Computed values

rev-vdW-DF2 run on reaction Ru(Me-amd)2(CO)2* → Ru(Me-amd)(CO)2* + Me-amd* on Ru(0001), Me-amd: N,N'-dimethylacetamidinate (remark: DFT didn't follow the whole path) finished: ruthenium-nitrogen distance in the activated complex (bond being broken) = 2.71 angstrom, Q_ads^TS (Bader, net) = -0.79 e, ZPE correction to the forward barrier = -0.01 eV